| Compound | Symmetry | Functional | Mean atomic volume [Å³ per atom] |
|---|---|---|---|
| rhombohedral Mn$_{3}$O(CN$_{2}$)$_{2}$ | R3m | r²SCAN | 11.7 |